r²SCAN+D3(BJ)-ATM predicts that AlIn₄N₂Sb₃ [R3m] has a volume of 24.9 Å³ per atom.